Simulation summary

| compound | symmetry | theory | result |
|---|---|---|---|
| CrPt4Au3 | I4/mmm | MACE-MPA-0 (machine-learned potential) | c44 61.14 GPa; ν (Hill average) 0.369; isotropic aggregate V_P 3.700 km/s; aggregate shear-wave velocity V_S 1.683 km/s; Debye temperature from elastic wave velocities 223.0 K |
| SrLa2SnO6 | R-3 | SevenNet-l3i5 (machine-learned potential) | c44 38.97 GPa; ν (Hill average) 0.277; isotropic aggregate V_P 5.060 km/s; aggregate shear-wave velocity V_S 2.809 km/s; Debye temperature from elastic wave velocities 367.8 K |
| CsYS2 | P63/mmc | MACE-MPA-0 (machine-learned potential) | c44 23.21 GPa; ν (Hill average) 0.242; isotropic aggregate V_P 4.297 km/s; aggregate shear-wave velocity V_S 2.506 km/s; Debye temperature from elastic wave velocities 268.1 K |
| MnLi3Zn4 | P4/mmm | MACE-MPA-0 (machine-learned potential) | c44 43.26 GPa; ν (Hill average) 0.286; isotropic aggregate V_P 3.823 km/s; aggregate shear-wave velocity V_S 2.093 km/s; Debye temperature from elastic wave velocities 283.8 K |
| BeZn5Se2Te4 | P3m1 | PET-MAD-S 1.6 (machine-learned potential) | c44 23.72 GPa; ν (Hill average) 0.274; isotropic aggregate V_P 4.047 km/s; aggregate shear-wave velocity V_S 2.256 km/s; Debye temperature from elastic wave velocities 253.7 K |
| Mg3AlN3 | P63/mmc | DFT (PBEsol) | c44 3.59 GPa; ν (Hill average) 0.423 |
| Co2Ag2Cu3 | R3m | EAM (force field) | c44 32.19 GPa; ν (Hill average) 0.371; isotropic aggregate V_P 4.388 km/s; aggregate shear-wave velocity V_S 1.988 km/s; Debye temperature from elastic wave velocities 280.4 K |
| SrCuS2 | P4/mmm | SevenNet-0 (machine-learned potential) | c44 16.38 GPa; ν (Hill average) 0.335; isotropic aggregate V_P 4.593 km/s; aggregate shear-wave velocity V_S 2.288 km/s; Debye temperature from elastic wave velocities 271.7 K |
| Li2AlBSe4 | I-4 | PET-OMAD-S+D3(BJ) (machine-learned potential) | c44 30.83 GPa; ν (Hill average) 0.344; isotropic aggregate V_P 4.333 km/s; aggregate shear-wave velocity V_S 2.114 km/s; Debye temperature from elastic wave velocities 263.0 K |
| rhombohedral dysprosium oxide fluoride | - | MACE-MPA-0 (machine-learned potential) | c44 88.51 GPa; ν (Hill average) 0.293; isotropic aggregate V_P 5.461 km/s; aggregate shear-wave velocity V_S 2.956 km/s; Debye temperature from elastic wave velocities 412.7 K |
| TiPtGa | P63/mmc | MACE-MPA-0 (machine-learned potential) | c44 34.51 GPa; ν (Hill average) 0.351; isotropic aggregate V_P 4.490 km/s; aggregate shear-wave velocity V_S 2.150 km/s; Debye temperature from elastic wave velocities 289.9 K |
| HfRh4Ag2Si | P4/mmm | MACE-MPA-0 (machine-learned potential) | c44 67.52 GPa; ν (Hill average) 0.383; isotropic aggregate V_P 4.705 km/s; aggregate shear-wave velocity V_S 2.048 km/s; Debye temperature from elastic wave velocities 277.6 K |
| ZrFeGa5 | P4/mmm | PET-OMat-S (machine-learned potential) | c44 63.98 GPa; ν (Hill average) 0.248; isotropic aggregate V_P 5.097 km/s; aggregate shear-wave velocity V_S 2.951 km/s; Debye temperature from elastic wave velocities 383.9 K |
| WSi | P4/nmm | MACE-MPA-0 (machine-learned potential) | c44 166.0 GPa; ν (Hill average) 0.257; isotropic aggregate V_P 6.460 km/s; aggregate shear-wave velocity V_S 3.693 km/s; Debye temperature from elastic wave velocities 504.6 K |
| Zn5In2Se8 | I-4m2 | SevenNet-0 (machine-learned potential) | c44 23.92 GPa; ν (Hill average) 0.309; isotropic aggregate V_P 3.533 km/s; aggregate shear-wave velocity V_S 1.858 km/s; Debye temperature from elastic wave velocities 208.9 K |
| La3Mg4Y | P4/mmm | DFT (PBEsol) | c44 40.96 GPa; ν (Hill average) 0.255 |